DFT results

The gold–oxygen complex (Au_Si–O_i) in Si-I (charge -1, Cs symmetry, local vibrational mode: the highest of 2, an asymmetric Si-O-Si stretch) was studied in RPBE at r²SCAN's lattice, where its harmonic vibrational frequency (64-site supercell, single k-point) equals 1056 cm^-1.
Within HSE06 at r²SCAN's lattice, a nitrogen interstitial in alpha-GaN (charge +1, Cs symmetry, local vibrational mode: the 2nd highest of 2, in a phonon gap) (remark: its lab check passed, but had no case like this) is found to have a harmonic wavenumber of 401 cm^-1.
Within r2SCAN, F on O's site next to Si on Hf's site in HfSiO4 (I41/amd) (charge -1, C1 symmetry, local vibrational mode: the only one, mainly a stretch of Si-F, in a phonon gap) (remark: its lab check passed, but had no case like this) is found to have a harmonic wavenumber of 831 cm^-1 and a harmonic frequency with one ²⁸Si atom 1.61 Å from the defect's F replaced by ³⁰Si of 821 cm^-1.
The band of the O-H stretch of hydrogen-bonded OH bonded to two Hf (2 modes per cell) at the reacting site before the step O-H* + HfCl4 → O-HfCl3* + HCl on hydroxylated monoclinic HfO2(-111) with terminal and bridging OH densities of 2.3 and 2.3 nm⁻² respectively (cell area 1.3 nm²) was studied in PBEsol (remark: such values missed their lab check in r2SCAN+rVV10), where its ω_harm (intensity-weighted mean) equals 2686 cm^-1.
gaseous BiH3⁺ (doublet, rearranged, cation of: bismuth trihydride) was studied in ωB97X-D3(BJ), where its harmonic normal-mode frequency no. 1 of 6 counted from the lowest equals 210 cm^-1, its harmonic normal-mode frequency no. 2 of 6 counted from the lowest equals 512 cm^-1, its harmonic normal-mode frequency no. 3 of 6 counted from the lowest equals 602 cm^-1, its harmonic normal-mode frequency no. 4 of 6 counted from the lowest equals 886 cm^-1, its harmonic normal-mode frequency no. 5 of 6 counted from the lowest equals 1948 cm^-1 and its harmonic normal-mode frequency no. 6 of 6 counted from the lowest equals 4009 cm^-1.
The band of the Zn-O stretch of O bonded to Mo and Zn (mixed with the skeletal bend at Mo bonded to Cl and four O; one mode per cell) at the reacting site after the step O-H* + MoO2Cl2 → O-MoO2Cl* + HCl on OH-terminated wurtzite ZnO(0001) (5.6 bridging OH nm⁻²) (cell area 1.1 nm²) was studied in PBEsol (remark: such values missed their lab check in r2SCAN+rVV10; the slab has an unscreened polarization field; the product may have lower forms), where its harmonic wavenumber equals 424 cm^-1.
Within r2SCAN, the silicon–hydrogen complex (Si_Al–H_i) in alpha-Al2O3 (R-3c, #167) (charge -1, C3 symmetry, local vibrational mode: the 2nd highest of 2, a bend or wag of H across its bonds to Si and Al, 2-fold degenerate) is found to have a harmonic wavenumber of 1320 cm^-1, an ω_harm (reduced displacement set for functional comparison) of 1322 cm^-1 and a harmonic vibrational frequency of the deuterated defect (H → D) of 967 cm^-1.
Within PBEsol, the band of the skeletal bend at C bonded to two C and N (mixed with the skeletal bend at CH bonded to two C and Ru; the 3rd highest in wavenumber of 3 such; one mode per cell) at the reacting site after the step aniline → NHPh* + H* (aniline dissociates at a bond to H) on clean Ru(0001) (cell area 1.0 nm²) (remark: such values missed their lab check in r2SCAN+rVV10; the product may have lower forms) is found to have a harmonic wavenumber of 389 cm^-1.
The band of the antisymmetric C-H stretch of CH3 bonded to N (the 3rd highest in wavenumber of 3 such; 2 modes per cell) at the reacting site after the step O-H* + O-Hf(C5H5)(NMe2)2* → (O)2Hf(C5H5)(NMe2)* + HNMe2 (earlier: HfCp(NMe2)3 binds at O-H and loses NMe2 as HNMe2) on amorphous SiO2 with 4.1 OH/nm² (cell area 1.5 nm²) was studied in r²SCAN+rVV10 (remark: such values missed their lab check in r2SCAN+rVV10; one small patch, and a learned potential made the glass; the product may have lower forms), where its ω_harm (intensity-weighted mean) equals 3013 cm^-1, its anharmonicity-corrected wavenumber (Morse model) equals 2883 cm^-1 and its harmonic freq. (deuterated, H → D) equals 2228 cm^-1.
Within ωB97X-D3(BJ), gaseous CoCl3⁺ (quartet, rearranged, cation of: cobalt trichloride) is found to have a harmonic normal-mode frequency no. 1 of 6 counted from the lowest of 8 cm^-1, a harmonic normal-mode frequency no. 2 of 6 counted from the lowest of 48 cm^-1, a harmonic normal-mode frequency no. 3 of 6 counted from the lowest of 66 cm^-1, a harmonic normal-mode frequency no. 4 of 6 counted from the lowest of 171 cm^-1, a harmonic normal-mode frequency no. 5 of 6 counted from the lowest of 493 cm^-1 and a harmonic normal-mode frequency no. 6 of 6 counted from the lowest of 567 cm^-1.
The band of the O-H stretch of OH bonded to three La (8 modes per cell) on hydroxylated hexagonal La2O3(0001) surface with 10.0 OH/nm² (cell area 1.2 nm²) was studied in PBEsol (remark: such values missed their lab check in r2SCAN+rVV10; one of several forms of this termination), where its ω_harm (intensity-weighted mean) equals 3520 cm^-1.
Within r²SCAN+rVV10, the band of the C-H stretch of CH3 bonded to N (the 2nd highest in wavenumber of 4 such; one mode per cell) at the reacting site after the step N-H* + Hf(NEtMe)4 → N-Hf(NEtMe)3* + HNEtMe on (0001) surface of β-Si3N4 bearing 6.0 NH2 and 6.0 NH per square nanometer (cell area 1.5 nm²) (remark: such values missed their lab check in r2SCAN+rVV10; the product may have lower forms) is found to have a harmonic wavenumber of 3070 cm^-1, an anharmonicity-corrected wavenumber (Morse model) of 2942 cm^-1 and a harmonic freq. (deuterated, H → D) of 2266 cm^-1.
A carbon interstitial in 4H-SiC (P6_3mc, #186) (4H polytype, charge -1, Cs symmetry, local vibrational mode: the 2nd highest of 4) was studied in HSE06 at r²SCAN's lattice, where its harmonic wavenumber equals 1053 cm^-1.
gaseous MoO2Cl (name: chlorodioxomolybdenum) was studied in ωB97X-D3(BJ), where its harmonic normal-mode frequency no. 1 of 6 counted from the lowest equals 115 cm^-1, its harmonic normal-mode frequency no. 2 of 6 counted from the lowest equals 170 cm^-1, its harmonic normal-mode frequency no. 3 of 6 counted from the lowest equals 325 cm^-1, its harmonic normal-mode frequency no. 4 of 6 counted from the lowest equals 458 cm^-1, its harmonic normal-mode frequency no. 5 of 6 counted from the lowest equals 1034 cm^-1 and its harmonic normal-mode frequency no. 6 of 6 counted from the lowest equals 1088 cm^-1.
The hydrogen–oxygen complex (H_i–O_i) in alpha-Ge (at the measured lattice, charge +1, C2 symmetry, local vibrational mode: the 4th highest of 5) was studied in r2SCAN, where its harmonic wavenumber equals 391 cm^-1, its harmonic vibrational frequency of the deuterated defect (H → D) equals 384 cm^-1 and its harmonic LVM frequency with the defect's ¹⁶O replaced by ¹⁸O equals 377 cm^-1.
The band of the wag of NH2 bonded to Al (mixed with the rock of NH2 bonded to Al; the 2nd highest in wavenumber of 3 such; 2 modes per cell) on AlN(0001) slab with its topmost Al atoms present as 75% Al–NH2 and 25% Al–NH3 (cell area 1.0 nm²) was studied in PBEsol (remark: the slab has an unscreened polarization field), where its ω_harm (intensity-weighted mean) equals 696 cm^-1.